First-principles data

With HSE06+D3(BJ), we obtain for a neutral vacant Sb site in monoclinic SbSe in No. 12 (36-atom cell, Sb-rich) (remark: doubtful: it includes the strain energy of another functional's geometry) a formation energy of 1.10 eV. Calculations on a neutral vacant Pt site (site 5 of 5) in tetragonal HfMgPt14 in No. 123 (32-atom cell, from the pure elements) with r²SCAN+SOC (remark: doubtful: it includes the strain energy of another functional's geometry) yield a formation energy of 1.35 eV. With r²SCAN+rVV10, we obtain for a neutral Ta antisite on the Nb site in tetragonal NbTaW6 in No. 123 (32-atom cell, from the pure elements) a formation energy of -0.11 eV. Calculations on a neutral Y antisite on the Nb site in triclinic C3Nb2Y2 in No. 2 (35-atom cell, from the pure elements) with MACE-MPA-0 (machine-learned potential) yield a formation energy of 0.96 eV.